DFT results

LiAgUF8 in I-4m2 was studied in HISS (remark: doubtful: the cell and its end members may not have kept one structure), where its mixing energy relative to Ag2UF8 and Li2UF8 in the I4/mmm structure equals 27.84 meV per atom.